formula  space group  system  functional  remark  result  expt.
Al$_{4}$Sb$_{3}$P  P-43m  neutral P on the Al site, 32 atoms per supercell  evGW0@r2SCAN  -  calculated width of the largest electronic gap close to E$_{F}$ 0.734 eV; calculated occupied-unoccupied gap 0.734 eV  -
corundum-type In$_{2}$O$_{3}$  -  Sc incorporated on the In sublattice, substitution level 1/16  HISS  -  calculated width of the largest electronic gap close to E$_{F}$ 3.968 eV; calculated occupied-unoccupied gap 3.968 eV  undoped In2O3 (corundum type, R-3c): band gap = 3.0 eV (approximate)
Al$_{8}$P$_{2}$As$_{3}$Sb$_{3}$  Cm  Bi incorporated on the Sb sublattice (site 3 of 3), substitution level 1/6  r2SCAN+D3(BJ)-ATM  -  calculated width of the largest electronic gap close to E$_{F}$ 1.011 eV; calculated occupied-unoccupied gap 1.011 eV  -
yttrium scandium copper oxide YScCu$_{2}$O$_{4}$  P-3m1  -  HSE06  -  calculated width of the largest electronic gap close to E$_{F}$ 3.757 eV; calculated occupied-unoccupied gap 3.757 eV  -
TlSnBr3  R3c  Mg substituting for Tl, 1 in 6  HSE06  doubtful: the moment doesn't fit the electron count, so bands are partly filled on this k-mesh  calculated width of the largest electronic gap close to E$_{F}$ 1.748 eV; calculated occupied-unoccupied gap 0.000 eV; net μ$_{spin}$ per cell 0.500 μ_B; largest atomic spin magnetic moment 0.065 μ_B  -
YSeF  P6$_{3}$/mmc  I incorporated on the Se sublattice, substitution level 1/8  BLYP  -  calculated width of the largest electronic gap close to E$_{F}$ 1.917 eV; calculated occupied-unoccupied gap 0.000 eV  -
LaNa$_{2}$O$_{6}$I  R-3  -  DSH  -  calculated width of the largest electronic gap close to E$_{F}$ 6.616 eV; calculated occupied-unoccupied gap 6.616 eV  -
sodium lead manganese bromide Na$_{2}$PbMnBr$_{6}$  R3  neutral vacant Br site (site 2 of 2), 30 atoms per supercell  HSE06  -  calculated width of the largest electronic gap close to E$_{F}$ 2.198 eV; calculated occupied-unoccupied gap 1.315 eV; net μ$_{spin}$ per cell 14 μ_B; largest atomic spin magnetic moment 4.654 μ_B  -
rubidium zirconium fluoride Rb$_{2}$ZrF$_{6}$  P-3m1  O incorporated on the F sublattice, substitution level 1/18  HSE06  -  calculated width of the largest electronic gap close to E$_{F}$ 3.706 eV; calculated occupied-unoccupied gap 3.706 eV; net μ$_{spin}$ per cell 1 μ_B; largest atomic spin magnetic moment 0.871 μ_B  -
rubidium potassium thallium chloride RbKTl$_{2}$Cl$_{4}$  P2/m  neutral interstitial Cl, 32 atoms per supercell  HSE06  -  calculated width of the largest electronic gap close to E$_{F}$ 2.998 eV; calculated occupied-unoccupied gap 1.577 eV; net μ$_{spin}$ per cell 1 μ_B; largest atomic spin magnetic moment 0.490 μ_B  -
chalcopyrite GaAgS$_{2}$  -  -  RS-DDH  -  calculated width of the largest electronic gap close to E$_{F}$ 2.318 eV; calculated occupied-unoccupied gap 2.318 eV  band gap = 2.6 eV (chalcopyrite, direct, approximate)
RbHSeO$_{4}$  P1  neutral vacant O site (site 3 of 12), 42 atoms per supercell  r2SCAN+D3(BJ)  -  calculated width of the largest electronic gap close to E$_{F}$ 3.506 eV; calculated occupied-unoccupied gap 3.506 eV  -
vanadium indium fluoride VInF$_{3}$  Pm-3m  Mo incorporated on the vanadium sublattice, substitution level 1/6  r2SCAN0  doubtful  calculated width of the largest electronic gap close to E$_{F}$ 2.821 eV; net μ$_{spin}$ per cell 0.250 μ_B; largest atomic spin magnetic moment 2.474 μ_B  -
Cs2Rb2OBr2  I4/mmm  neutral Br vacancy, 35-atom cell  r2SCAN+D3(BJ)-ATM  -  calculated width of the largest electronic gap close to E$_{F}$ 0.552 eV; calculated occupied-unoccupied gap 0.301 eV  -
ilmenite-type TiZnO$_{3}$  -  -  DD-RSH-CAM  -  calculated width of the largest electronic gap close to E$_{F}$ 6.083 eV; calculated occupied-unoccupied gap 6.083 eV  band gap = 3.1 eV
HgZn5Te6  P3m1  neutral Zn interstitial, 36-atom cell  rVV10  doubtful: a label or description may not fit the structure that was computed  calculated width of the largest electronic gap close to E$_{F}$ 0.408 eV; calculated occupied-unoccupied gap 0.408 eV  -